millerite (nickel sulphide) (R3m) by PBE0 -> spin moment of Ni 1.20 μB [observed: NiS (NiAs type, P63/mmc): ordered moment = 1.66 μB (for Ni, 4.2 K, neutron diffraction)]